Calculated properties

HSE run on SbAs3Se6 (10-2) (P2_1/m), terminated by Se over Sb, from the bulk band edges finished: ionization potential = 5.3 eV
r²SCAN run on Bi6WO12 (R-3), (11-20) surface, ending in Bi over O and BiO, from the bulk band edges finished: ionization potential = 4.8 eV
r²SCAN run on Mg2SnGeN4 (010) (Pmn2_1), terminated by Mg2N2 over SnGeN, from the bulk band edges finished: ionization potential = 5.0 eV
r²SCAN run on Mg2CdZnS4 (101) (I-42m), terminated by a half-occupied layer of S over Cd, from the bulk band edges finished: ionization potential = 6.1 eV
r²SCAN run on Zn3BeS4 (I-42m), (110) surface, ending in S over 2 Zn, from the bulk band edges finished: ionization potential = 6.4 eV
HSE run on vacancy-ordered double perovskite Rb2TiBr6 (110), terminated by 2 Br over Rb2TiBr2, from the bulk band edges finished: ionization potential = 7.2 eV
HSE run on LaPtO3 (Pbcm), (010) surface, ending in LaO2 over Pt, from the bulk band edges finished: ionization potential = 5.9 eV
HSE run on W3MoSe8 (0001) (P-6m2), terminated by Se over Mo, from the bulk band edges finished: ionization potential = 5.2 eV
r²SCAN run on pre-perovskite PbTiO3 (I4/m), (110) surface, ending in Pb over O, from the bulk band edges finished: ionization potential = 5.2 eV; vs expt.: PbTiO3 (P4mm): ionisation energy = 6.9 eV (valence band maximum relative to vacuum)
HSE run on Ba2GeS4 (Pnma), (010) surface, ending in S over Ba2GeS2, from the bulk band edges finished: ionization potential = 6.3 eV
HSE run on spinel CdSc2Se4 (111), terminated by a half-occupied layer of Sc over Cd, from the bulk band edges finished: ionization potential = 5.3 eV
r²SCAN run on CaMg5Se6 (10-1) (C2/m), terminated by Se over CaMg5Se4, from the bulk band edges finished: ionization potential = 5.2 eV
HSE run on BaRuO4F (P-1), (001) surface, ending in O over F, from the bulk band edges finished: ionization potential = 6.8 eV
HSE run on Al2HfO5 (Cmcm), (010) surface, ending in 2 O over 2 Al, from the bulk band edges finished: ionization potential = 9.4 eV
HSE run on Si2ON2 (Cmc21), (110) surface, ending in SiN over O, from the bulk band edges finished: ionization potential = 7.8 eV
r²SCAN run on Bi2Ge2O7 (001) (C2/m), terminated by a half-occupied layer of Bi over 3 O, from the bulk band edges finished: ionization potential = 4.1 eV
r2SCAN+U run on double perovskite Ba2MnMoO6 (Fm-3m), (100) surface, ending in half a plane of Ba over O, from the bulk band edges finished: ionization potential = 2.8 eV
HSE run on Na3Ca3GaP4 (10-10) (P6_3mc), terminated by Ca over 2 Na, from the bulk band edges finished: ionization potential = 2.7 eV
r²SCAN run on Sn3GeO5 (P21), (001) surface, ending in half a plane of Sn over Sn, from the bulk band edges finished: ionization potential = 4.7 eV
HSE run on CuZnV2O7 (C2), (001) surface, ending in Zn over O, from the bulk band edges finished: ionization potential = 7.5 eV
HSE run on Ba5Cd2Sb4O2 (010) (C2/m), terminated by Ba5Cd2Sb4O2 over Ba5Cd2Sb4O2, from the bulk band edges finished: ionization potential = 3.2 eV
r²SCAN run on CaCu2S2 (10-12) (P-3m1), terminated by S over Cu, from the bulk band edges finished: ionization potential = 4.3 eV
r²SCAN run on BaHf2O5 (C2/m), (100) surface, ending in O over BaO, from the bulk band edges finished: ionization potential = 6.7 eV
r2SCAN+U+rVV10 run on KMo2O2Cl7 (001) (C2/c), terminated by Cl over Cl, from the bulk band edges finished: ionization potential = 7.7 eV